DFT results

1. tetragonal CdTe (cadmium telluride) (#136), (101) surface plane, 11.9 Å thick layer: HSE12+SOC ionisation energy 5.78 eV; vs experimental value: CdTe (F-43m): ionisation energy = 5.78 eV
2. monoclinic ZrSnO₄ (zirconium tin oxide) (#15), (001) surface plane, 7.6 Å thick layer: r²SCAN+rVV10 ionisation energy 6.72 eV
3. LiSnBr₃ (lithium tin bromide), neutral lithium vacancy in a sheet, 20-site supercell: r2SCAN (remark: doubtful) ionisation energy 6.00 eV
4. tetragonal MgIn₂Se₄ (magnesium indium selenide) (#121), (101) surface plane, 15.5 Å thick layer: PBEsol ionisation energy 5.83 eV
5. CuIn2Se3Cl (Cm), (010) surface, 8.2 Å film: r2SCAN ionisation energy 5.13 eV
6. alpha-UO3 (P-3m1), (10-10) surface, 16.3 Å film: PBEsol+U ionisation energy 7.28 eV
7. LiVSi₂O₆ pyroxene, (001) surface plane, 9.9 Å thick layer: HSE06 ionisation energy 6.79 eV
8. TiSn₄S₅Se₅, sheet: r²SCAN+rVV10 (remark: doubtful) ionisation energy 6.26 eV